ZnTe (F-43m) with a substitutional nitrogen concentration of 1.1×10²¹ cm⁻³ (6.25% of the tellurium sublattice), periodic dopant array, charge state q = 0, cell fixed to the undoped r2SCAN+rVV10 lattice, no SOC by TASK on r²SCAN geometries (remark: the same calculation in HSE06 missed its lab check) → increase in the optical gap ΔEg,opt (undoped host, rigid bands, equal hole density) 0.452 eV, rigid-band m*_opt of the dopant-free host at matched hole concentration 0.537 m₀, ħω_p (unscreened, undoped host in the RBA, equal hole density) 1.69 eV
InSb (F-43m) with Mg on 6.25% of the In sites (9.0×10²⁰ cm⁻³), periodic array of neutral dopants, at the undoped r2SCAN+rVV10 lattice, no spin-orbit coupling by TASK on r²SCAN geometries (remark: the same calculation in HSE06 missed its lab check) → shift of the absorption edge to higher energy 0.792 eV, m*h,opt 0.408 m₀, unscreened plasma frequency 1.74 eV
Te-doped GaAlAs2 (P-4m2, 1.56% of As sites substituted, 3.4×10²⁰ cm⁻³), long-range-ordered alloy, regularly spaced neutral dopants, constrained to the pristine r2SCAN cell, no SO coupling by LAK on r²SCAN geometries (remark: the same calculation in HSE06 missed its lab check; the sampled k-points may miss some valleys) → shift of the absorption edge to higher energy in the dopant-free host with the same number of extra electrons in jellium 0.182 eV, m*e,opt of the undoped host at matched carrier density with jellium compensation 0.311 m₀, Drude plasma frequency of the pristine host with the same electron concentration and a uniform compensating background 1.23 eV
Pb-doped InAs (F-43m, 2.8×10²⁰ cm⁻³, 1.56% of In sites substituted), periodic dopant array, charge state q = 0, cell fixed to the undoped r2SCAN+rVV10 lattice, no SOC by LAK on r²SCAN geometries (remark: the same calculation in HSE06 missed its lab check; dopant states pin the Fermi level, so the carrier count is an estimate) → band-filling shift of the absorption edge for as many electrons in the rigid bands of the dopant-free host 0.596 eV, rigid-band conductivity effective mass of the pure host at the same free-electron density 0.129 m₀, ħω_p (unscreened, undoped host in the RBA, equal electron density) 0.688 eV
InN (space group P63mc) with 2.78% Sn occupancy of the In sites (8.9×10²⁰ Sn atoms per cm³), non-SOC calculation, ordered array of neutral impurities, host at its undoped r2SCAN lattice constants by TASK on r²SCAN geometries (remark: the same calculation in HSE06 missed its lab check) → band-filling shift of the absorption edge for as many electrons in the rigid bands of the dopant-free host 1.693 eV, rigid-band conductivity effective mass of the pure host at the same free-electron density 0.390 m₀, ħω_p (unscreened, undoped host in the RBA, equal electron density) 1.77 eV
wurtzite CdS (P6₃mc) in which 2.78% of the Cd sites hold Al, a dopant density of 5.5×10²⁰ cm⁻³, periodic dopant array, charge state q = 0, cell fixed to the undoped r2SCAN+rVV10 lattice, no SOC by LAK on r²SCAN geometries (remark: the same calculation in HSE06 missed its lab check) → band-filling shift of the absorption edge for as many electrons in the rigid bands of the dopant-free host 1.026 eV, rigid-band conductivity effective mass of the pure host at the same free-electron density 0.382 m₀, ħω_p (unscreened, undoped host in the RBA, equal electron density) 1.41 eV